(2×1)-reconstructed Si(100) surface with one Si–NH<sub>2</sub> and one Si–H per dimer, all Si–NH<sub>2</sub> on the same side of the row, Br atom (no bond to the surface; accepting 2 H bonds from N) of reacted HBr (split into Br (with no bond to the surface) and H (on N)), at a coverage of 0.85/nm² | HSE06 ΔSCF on r2SCAN+rVV10 geometries (remark: not checked against measurements; other products may be lower) | Br 3d5/2 XPS chemical shift referenced to the Br atom bonded to H in the free HBr molecule: -5.94 eV
reduced-density amorphous InGaZnO<sub>4</sub> (ρ = 4.75 g cm⁻³), Zn atom (bonded to 3 O; 3.68 Å from the defect) at an O vacancy holding two H (charge 0; as two H on metals; the missing O was bonded to 2 In, 1 Ga and 1 Zn; nearest metals Zn at 2.0 Å, Ga at 2.4 Å, In at 2.5 Å, In at 2.5 Å and Ga at 3.3 Å) | HSE06 on r2SCAN geometries (remark: such values missed their lab check; a learned potential made the glass) | ⁶⁷Zn quadrupolar coupling constant C_Q: -52.7 MHz